According to vdW-DF-C09, orthorhombic Fe3Co4PtPd4 [Pmm2, #25] has a density of electronic states g(E) within roughly 0.4 eV on either side of the Fermi level of 0.844 states/eV per atom, a spin polarization around the Fermi energy of -57.19 % and a largest on-site spin moment of 2.934 μ_B.

According to PBE+U, monoclinic NiZnV2O7 [C2, #5] has a formation energy from the elements of -2.07 eV/atom.